At the DFT-r2SCAN level, N on O's site near the interface of amorphous HfO2 on amorphous InGa3Zn2O8 (0.1 Å into the amorphous InGa3Zn2O8 from interface 1, at a site bonded to 2 Hf + 1 In, Fermi level at the VBM of amorphous InGa3Zn2O8, against N2 molecules and O2 molecules) (remark: one site in one model; not checked against measurements) shows a ΔE_f, charge state 0 of 5.10 eV.

According to HSE06 on r2SCAN geometries, a Ga atom (bonded to 5 O at 1.82 to 2.17 Å) in amorphous In-Ga oxide (In:Ga = 1:1) (defect-free, quenched sample 5) (remark: such values missed their lab check; a learned potential made the glass) has a ⁷¹Ga C_Q of -32.7 MHz.

According to RPBE//r2SCAN+rVV10, the removal of one surface atom as NH3(g) on β-Si3N4(0001) surface bearing 6.0 OH and 6.0 NH per nm², with 5.3 HF per nm² adsorbed (surface unit cell of 1.50 nm²) (remark: not checked against measurements; a rebuilt layer, which a real surface needn't reach; an upper bound; the starting surface has a lower form) has an energy required for removal at the least strongly held site found, any ligands being taken from the surface of 0.40 eV.

According to optB86b-vdW on r2SCAN geometries, vacancy-assisted vanadium migration in CuAl2 (copper dialuminide) (I4/mcm) (replacing aluminum, with an aluminum-site vacancy as its partner) (remark: the same calculation in r2SCAN missed its lab check; an upper bound) has an extrinsic diffusion activation energy (fixed vacancy concentration) of 0.63 eV.

According to ωB97M-V/C-PCM//B3LYP-D4, the aqueous oxidation of the Si-C bond of Si(OH)2F-CH2SiH3 (a cluster model of SiC or SiCO) by H2SO5 (3 further explicit waters, etchant at 1 mol/L, its parts already together, multistep oxidation) (remark: this method missed its lab check) has a Gibbs free energy of the reactant complex relative to the separated reactants at 25 °C of 19.9 kJ mol⁻¹, a ΔG‡(TS1) vs. separated reactants (Si–O formation + H transfer, 25 °C) of 74.1 kJ mol⁻¹, a relative Gibbs energy of the intermediate adduct (25 °C, separated reactants taken as zero) of 68.9 kJ mol⁻¹ and a Gibbs free energy of the product complex relative to the separated reactants at 25 °C of -296.4 kJ mol⁻¹.

According to rev-vdW-DF2, the band of the umbrella of CH3 bonded to N (4 modes per cell) at the reacting site after the step O-SiMe3* + ZrCp(NMe2)3 → O-Zr(C5H5)(NMe2)2* + SiMe3(NMe2) (earlier: SiMe3(NMe2) binds at O-H and loses NMe2 as HNMe2) on (101) surface of α-cristobalite SiO2 with 4.9 Q³ silanols/nm² (1.6 nm² supercell) (remark: not checked against measurements; the product may have lower forms) has an integrated IR absorption intensity per cell, polarised along the surface normal of 1.5 km/mol.

According to DFT-r2SCAN, an O atom (bonded to 1 In and 2 Ga; 2.68 Å from the defect) at interstitial H (charge -1; as H on metal; nearest metals Ga at 1.5 Å, Zn at 2.3 Å, Ga at 3.1 Å, Ga at 3.2 Å and Ga at 3.2 Å) in amorphous phase of In-Ga-Zn-O with 1:2:1 cation stoichiometry (remark: not checked against measurements; a learned potential made the glass; usually not the lowest form at this charge; without the cell's charged background, about 0.2 eV higher per unit of positive charge; with the core hole its sign may differ) has an initial-state chemical shift of the O 1s binding energy from its mean in the defect-free film of -0.07 eV and an initial-state contribution to the O 1s binding energy shift, referenced to the same atom with no defect present of 0.29 eV.

According to RPBE//rev-vdW-DF2, the reaction CoCp(CO)2* → Co(CO)2* + (Cp)* on Si-terminated CoSi2(111) precovered with 2.0 (Cp) per nm² (1.49 nm² surface supercell) (remark: the layer rearranges into a higher form than its reference, and a lower one may exist; the search may have missed a lower arrangement of the layer; DFT didn't follow the whole path; the clean surface's value is doubtful) has a difference in gas-referenced transition-state energy between the covered and clean surfaces (covered − clean) of 0.75 eV.